First-principles data

Q: What does B1WC give for SrMgZn2F8 (Cmmm, No. 65)?
A: The calculated minimum direct energy gap is 6.830 eV.

Q: What does DFT-PBEsol give for Nb3Al5 (Cmmm, No. 65)?
A: The resistivity ρ at 300 K is 21.1 μΩ-cm.

Task: estimate the HISS result for CoGaGe (F-43m, No. 216).
Answer: lowest zone-centre optic mode frequency (negative when imaginary) 186.4 cm-1

Q: What does rev-vdW-DF2 give for SrV2O6 (C2/m, No. 12) (under an applied pressure of 4 GPa)?
A: The calculated band gap Eg is 2.22 eV.

Task: estimate the PET-MAD-S 1.6 (machine-learned potential) result for MoRh2Cu (I4/mmm, No. 139).
Answer: mean atomic volume 13.7 Å³/atom

Task: estimate the rVV10 result for ordered GeTeS0.25Se0.75 (Cm, No. 8).
Answer: density ρ 5.338 g/cm3, average distance from each atom to its closest neighbor 2.651 Å, cell parameter a 15.87 Å, b lattice parameter 7.984 Å, c lattice constant 5.292 Å and lattice parameter β (conventional cell) 96.86 °

Q: What does DFT-r2SCAN give for Ca5Pd (P-62m, No. 189)?
A: The lowest zone-centre optic mode frequency (negative when imaginary) is -41.92 cm-1.

Q: What does r2SCAN+D3(BJ) give for Li3Ga3SSe5 (Cm, No. 8)?
A: The density ρ is 4.120 g/cm3, the average distance from each atom to its closest neighbor is 2.406 Å, the cell parameter a is 14.11 Å, the b lattice parameter is 3.719 Å, the c lattice constant is 11.89 Å and the lattice parameter β (conventional cell) is 121.9 °.